Computed values

| Compound | Space group | System | Functional | Remark | Result |
|---|---|---|---|---|---|
| ordered Mg$_{0.75}$Cd$_{0.25}$Te | P$\bar{4}$3m, no. 215 | Ru$_\text{Cd}$ defect, ordered alloy, elemental reference states for all atomic chemical potentials | rev-vdW-DF2 with HSE06 band edges | not checked against measurements | formation energy with Fermi level in mid gap 3.64 eV; most stable charge with Fermi level in mid gap 0.00 e |
| non-crystalline In–Ga–Zn oxide with [In]:[Ga]:[Zn] = 3:1:2 | - | O atom (bonded to 3 In and 1 Ga; 3.20 Å from the defect) at an O vacancy with one H 2.8 Å away (charge -1; as H on metal; the missing O was bonded to 2 In, 1 Ga and 1 Zn; the metals nearest to the vacant site are In at 1.5 Å, In at 2.1 Å, Zn at 2.2 Å, Ga at 2.2 Å and Ga at 3.4 Å) | r²SCAN | not checked against measurements; a learned potential made the glass; metals trap two of the electrons, and in HSE06 such forms are almost never as stable as charge +1; without the cell's charged background, about 0.2 eV higher per unit of positive charge; with the core hole its sign may differ | initial-state O 1s binding-energy shift (relative to its element's mean in the defect-free film) 0.26 eV; initial-state O 1s binding-energy shift (relative to the same atom without the defect) 0.07 eV |
| the reaction CH3OH* → CH3O* + H* on Rh(111) precovered with 1.3 hfac per nm² | - | 1.57 nm² cell, hfac: hexafluoroacetylacetonate | optB88-vdW//rev-vdW-DF2 | the same calculation in rev-vdW-DF2 missed its lab check on clean surfaces' barriers; the barrier may be too high, as the path starts above the reactants' lowest state; the clean surface's cell may differ in width | energy of the transition state less that on the clean surface, both relative to the gas -0.05 eV |
| AlHI adsorbed on Al-terminated Ni2Al3(10-11) | - | - | rev-vdW-DF2 | - | net Bader charge on the adsorbate -0.63 e; work function change on adsorption (one adsorbate per 1.21 nm²) 0.82 eV; highest harmonic wavenumber of the adsorbate 1401 cm-1 |
| amorphous In-Zn mixed oxide with a molar In-to-Zn ratio of 1:3 | - | Zn atom (bonded to 4 O; 3.24 Å from the defect) (the lower in shift of 2 such) at an O vacancy with one H 2.2 Å away (charge -1; as H on metal; the missing O was bonded to 1 In and 3 Zn; the metals nearest to the vacant site are Zn at 1.6 Å, In at 1.9 Å, Zn at 2.1 Å, Zn at 2.2 Å and Zn at 3.2 Å) | r²SCAN | not checked against measurements; a learned potential made the glass; the structure isn't a minimum in HSE06; it may ionize in a larger cell; metals trap two of the electrons, and in HSE06 such forms are almost never as stable as charge +1; without the cell's charged background, about 0.2 eV higher per unit of positive charge; with the core hole its sign may differ | initial-state Zn 1s binding-energy shift (relative to its element's mean in the defect-free film) -0.43 eV; initial-state Zn 1s binding-energy shift (relative to the same atom without the defect) 0.09 eV |
| pristine TiN (100) facet | - | N atom (in C2H6N; bonded to 2 C, and to Ti of the surface) of the adsorbed product of the step ZrCp(NMe2)3 → Zr(C5H5)(NMe2)2* + NMe2*, adsorbate coverage of 0.86 per nm² | r2SCAN ΔSCF on r2SCAN+rVV10 geometries | not checked against measurements; the program warned about the relaxation's electronic state; the product may have lower forms | initial-state part of the N 1s shift (relative to N bonded to 2 C and Zr in gaseous ZrCp(NMe2)3, a mean over 3 such atoms, after adding the adsorbate-free surface's work function) -0.23 eV |
| protolysis reaction WBr5(g) + HN(CH3)2(g) → W(N(CH3)2)Br4(g) + HBr(g) | - | - | ωB97X-D3(BJ) | - | W-N distance (new bond in the first product) 1.85 Å; W-N Mayer bond order (new bond in the first product) 1.39; Hirshfeld charge on the W in the first product 0.45 e; H-Br distance (new bond in the second product) 1.42 Å; H-Br Mayer bond order (new bond in the second product) 0.99 |
| MoBr$_{3}$–Br bond-breaking step MoBr$_{4}$* → MoBr$_{3}$* + Br* on Si-terminated Mo$_{3}$Si(110) with 7.4 CH$_{3}$ nm⁻² preadsorbed | - | simulation cell of 1.35 nm² in the surface plane | RPBE//rev-vdW-DF2 | the layer has a lower arrangement that the search missed; the barrier may be far too high, as the top wasn't joined to the reactant; no saddle, as the path falls straight to the products; the reactant is unbound in this method, so this means little | energy of the proposed path's top above the adsorbed reactant 3.30 eV |
| PtSSe-on-GaS heterobilayer in the AbbA CbA stacking, PtSSe planes S-Pt-Se bottom to top | - | bottom-up stacking notation, uppercase anions, strained into a commensurate 1×1 cell | HSE06-D3(BJ) on r2SCAN+rVV10 geometries | not checked against measurements; sensitive to the layer spacing, which this method didn't relax | energy relative to AbbA BaC stacking -17.93 meV per unit cell |
| amorphous Ga-Zn mixed oxide with a molar Ga-to-Zn ratio of 1:5 | - | Zn atom (neighbours O at 1.94, 1.96, 2.00 and 2.09 Å; nearest metal Ga at 2.86 Å; 4.67 Å from the defect) at an O vacancy with one H 2.4 Å away (charge 0; as H on metal; the missing O was bonded to 1 Ga and 3 Zn; the metals nearest to the vacant site are Ga at 1.7 Å, Zn at 2.1 Å, Zn at 2.1 Å, Zn at 2.5 Å and Ga at 3.2 Å) | r²SCAN | not checked against measurements; a learned potential made the glass; the isotropic part lacks core polarization; this form is never the stable one in HSE06 | isotropic ⁶⁷Zn hyperfine coupling 5.5 MHz; principal ⁶⁷Zn hyperfine value (smallest in size) 4.9 MHz; principal ⁶⁷Zn hyperfine value (middle in size) 5.1 MHz; principal ⁶⁷Zn hyperfine value (largest in size) 6.4 MHz |
| N_O defect in a-Ga-Zn-O (Ga/Zn = 1/1) | - | in place of an O atom that had three Ga neighbors at 1.85, 1.86 and 1.87 Å, Fermi level at the bottom of the conduction band, with 1/2 N$_{2}$ and 1/2 O$_{2}$ as references | DD-PBE0 | a learned potential made the glass; not checked against measurements, and a related check on crystals missed; a single hole may be bound too weakly; one site in one model | formation energy (charge 0) 4.81 eV |
| tungsten diselenide | P6$_{3}$/mmc, no. 194 | 2H structure, tensile strain applied along [10$\bar{1}$0], other strain components free to relax | r2SCAN+rVV10 | - | Young's modulus (at small strain) 192 GPa |
| a Si dangling bond (backed by two Si and one O) with added OH near the interface of SiO2 on Si0.75Ge0.25(001) strained to Si | - | 0.8 Å into the Si0.75Ge0.25 from interface 2 | r²SCAN | one site in one model; this method missed its lab check | O-H bond length (charge state 0) 0.970 Å; harmonic O-H stretch wavenumber (charge state 0) 3532 cm-1; anharmonic O-H stretch wavenumber (charge state 0) 3261 cm-1; harmonic O-D stretch wavenumber (charge state 0) 2571 cm-1; anharmonic O-D stretch wavenumber (charge state 0) 2428 cm-1 |
| adsorbate-free ZrN(100) | - | ordered monolayer of the carboxylic acid C13H26O2 (R-COOH → RCOO* + ½ H2, R = dodecyl), packing density 3.82 molecules/nm², 2 per supercell | rev-vdW-DF2 | not checked against measurements | reaction energy per molecule (from the uncoated surface and the gas, negative if favourable) -3.86 eV; reaction energy per area (from the uncoated surface and the gas, negative if favourable) -14.7 eV/nm²; work function of the uncoated surface 2.73 eV |
| cubic diamond (carbon) | - | S$_\text{C}$ defect, charge -1, spin 1/2, about C2v symmetry, nucleus: C with 4 C at 1.52 to 1.55 Å, 3.75 Å from the atom with the most spin, mean of 4 alike | r2SCAN on HSE06 geometries | probably depends on the cell's size; in a test radical the isotropic part was over 25% off the all-electron value | isotropic ¹³C hyperfine coupling a 25.5 MHz; axial ¹³C hyperfine coupling b (A∥ = a + 2b) 1.08 MHz |
| Hf$_{0.75}$Zr$_{0.25}$O$_{2}$ in the tetragonal P42/nmc structure with Ga replacing 12.5% of the cations, charge-balanced by vacancies on 3.12% of the O sites | - | zero stress, one Hf$_{21}$Zr$_{7}$Ga$_{4}$O$_{62}$ special quasirandom structure (SQS) | r²SCAN | the same calculation in r2SCAN+rVV10 missed its lab check; the tetragonal cell is distorted, and is tetragonal only on average | energy relative to the polar Pca21 phase -27.4 meV per formula unit |
| interfacial Zn at coincident Cu(111)/Ti(0001) | - | solute coverage 1 atom per 0.66 nm², 4:3 coincidence cell, 30° rotation, Ti strained -0.6% and -0.6% | r²SCAN | this method missed its lab check; an idealized interface, with no sites tried inside the Ti; the conductor would break within itself first | Rice-Wang change in the work of separation per solute atom (negative if embrittling) (solute on the Ti fracture surface) 0.18 eV; change in the work of separation per area (solute on the Ti fracture surface) 0.04 J/m² |
| ruthenium metal | P6$_{3}$/mmc, no. 194 | Al-S complex formed by replacing two Ru atoms with one Al and one S, cell with 96 lattice sites, actual separation 3.08 Å, nominal site separation 2.65 Å, 2 mutual host neighbours | r²SCAN | - | change in the relaxation volume on pairing 0.1 Å³; largest displacement of a host atom 0.07 Å; Bader charge of Al 1.94 e; shortest Al-Ru distance 2.66 Å; displacement of Al off the lattice site 0.03 Å; Bader charge of S -0.55 e |
| hafnium orthosilicate | I4$_{1}$/amd, no. 141 | nearest-neighbor P$_\text{Si}$–Ti$_\text{Hf}$ pair, charge -1, spin 1, about Cs symmetry, nucleus: O with 1 P at 1.51 Å and 1 Hf at 2.13 Å, 2.73 Å from the atom with the most spin | PBEsol on HSE06 geometries | - | isotropic ¹⁷O hyperfine coupling a -16.5 MHz; axial ¹⁷O hyperfine coupling b (A∥ = a + 2b) -0.87 MHz; quadrupole coupling eQVzz/h of ¹⁷O -5.58 MHz; net spin on the atom (in its Voronoi cell) 0.025 electrons |
| dangling orbital on indium coordinated by two P and one O in the vicinity of the interface that Al$_{2}$O$_{3}$ forms with the In-terminated (001) surface of InP | - | 0.5 Å into the InP from interface 1, the upper cation-terminated (001) face of InP against Al2O3, total charge 0, reaction: In-H → bare In + H in a nearby bond | HISS | one path at one site in one model; the bonds that change differ from those named; not checked against measurements | forward barrier 1.60 eV; reverse barrier 0.69 eV; reaction energy (final less initial state) 0.91 eV |
| Int2 of Sn-O bond breaking in SnF$_{3}$-OSn(OH)$_{3}$ by H$_{2}$O$_{2}$ in aqueous solution (cluster model of SnO$_{2}$, O-O bond of the reagent kept) | - | 3 further explicit waters, etchant at 1 mol/L, a path on which the metal first binds the new group; at this point: with the bond whole and a new group other than water on the metal | B3LYP-D4/C-PCM | - | Sn-O distance (bond to the leaving group) 2.110 Å |
| Si$_{3}$H$_{8}$* + Cl* ⟶ SiH$_{3}$SiH$_{2}$SiH$_{2}$* + HCl* over the Si-terminated tetragonal-phase MoSi$_{2}$(112) slab precovered with 8.1 Cl atoms per nm² | - | simulation cell of 1.24 nm² in the surface plane | harmonic transition-state theory on r2SCAN+rVV10//rev-vdW-DF2 | the same calculation in rev-vdW-DF2 missed its lab check on clean surfaces' barriers; the surface itself rearranges; the layer has a lower arrangement that the search missed; the barrier may be too high, as the path starts above the reactants' lowest state; the layer rearranges into a higher form than its reference, and a lower one may exist; may include a further rebuilding of the surface | log10 of the forward rate constant in s⁻¹ (200 °C, per site at unit coverages) -8.4; log10 of the forward rate constant in s⁻¹ (300 °C, per site at unit coverages) -4.8; log10 of the forward rate constant in s⁻¹ (400 °C, per site at unit coverages) -2.2 |
| gaseous SeMe(OtBu) | - | name: (tert-butoxo)(methyl)selenium | r2SCAN-D4//ωB97X-D3(BJ) | not checked against measurements | vertical ionization energy 8.02 eV; adiabatic ionization energy 7.50 eV; adiabatic electron affinity 0.61 eV; anion vertical detachment energy 2.00 eV |
| iridium | Fm$\bar{3}$m, no. 225 | randomly distributed substitutional Cu on Ir sites, concentration of 12.0 per 100 host sites, no thermal vibrations, isotropic average | r2SCAN + Kubo-Greenwood on PBEsol geometries | - | residual resistivity 40.8 μΩ cm; residual resistivity per defect concentration 3.4 μΩ cm per % of sites |